Computed values

Within HSE06 on r²SCAN geometries, a Ga atom (bonded to 4 O; 3.64 Å from the defect) at an O vacancy holding one H (charge +1; as H on metal; the missing O was bonded to 3 Ga; nearest metals Ga at 1.9 Å, Ga at 2.2 Å, Ga at 2.2 Å, Ga at 3.2 Å and Ga at 3.4 Å) in non-crystalline Ga2O3 (remark: such values missed their lab check; a learned potential made the glass) is found to have a C_Q (e²qQ/h) of ⁷¹Ga of -18.1 MHz.
Within r²SCAN, a Ga atom (bonded to 4 O at 1.85 to 1.95 Å) in amorphous Ga-Zn-O with Ga:Zn = 5:1 (quenched, defect-free, sample ID 5) (remark: such values missed their lab check; a learned potential made the glass) is found to have a C_Q (e²qQ/h) of ⁷¹Ga of 29.4 MHz and a ηQ of 0.55.
A Ga atom (bonded to 4 O; 3.30 Å from the defect) at an O vacancy (charge 0; the missing O was bonded to 4 Ga; nearest metals Ga at 1.5 Å, Ga at 2.0 Å, Ga at 2.3 Å, Ga at 2.4 Å and Ga at 3.3 Å) in amorphous In-Ga-O with In:Ga = 1:5 was studied in LAK on r²SCAN geometries (remark: such values missed their lab check; a learned potential made the glass), where its C_Q (e²qQ/h) of ⁷¹Ga equals 26.9 MHz.